DFT results

Calculations on a C atom (in C4H8O; bonded to H, O and C, and to C of the surface) of reacted butanal (turned into C5H11O (with CH3 from the slab, on Si)) on amorphous SiO2 bearing 4.1 silicon-bound CH3 groups per square nanometer (coverage 0.69 per nm²) with PBEsol ΔSCF on r2SCAN+rVV10 geometries (remark: not checked against measurements; one small patch, and a learned potential made the glass; other products may be lower) yield a core-level C 1s binding-energy shift (relative to C bonded to H, O and C in gaseous butanal) of -2.57 eV.